First-principles data

G0W0 from r²SCAN predicts that alpha-Bi$_2$Pd in C2/m, #12 has a lifetime of electrons at 2 eV by G0W0 of 9.5 fs, an inelastic mean free path of electrons at 2 eV by G0W0 of 6.2 nm, an inelastic mean free path of electrons at 5 eV by G0W0 of 1.6 nm, a lifetime of holes at 2 eV by G0W0 of 12.0 fs and an inelastic mean free path of holes at 2 eV by G0W0 of 4.0 nm.